Computed values

monoclinic Br1 Cl3 I2 Ti2 (Pm, monoclinic) | rev-vdW-DF2 | mean distance from Br to its 2 nearest neighbours: 2.589 Å | mean distance from Cl to its 2 nearest neighbours: 2.405 Å
monoclinic Br2 Cd1 F1 K1 (P21/m, monoclinic) | HSE06 | mean distance from Br to its 2 nearest neighbours: 2.809 Å
RbCdBiBr2Cl4 (C2) | HSE06 | mean distance from Br to its 2 nearest neighbours: 2.828 Å | mean distance from Cl to its 2 nearest neighbours: 2.693 Å
triclinic Br1 Cl5 Li1 Rb1 Sn1 (P1, triclinic) | HSE06 | mean distance from Br to its 2 nearest neighbours: 2.710 Å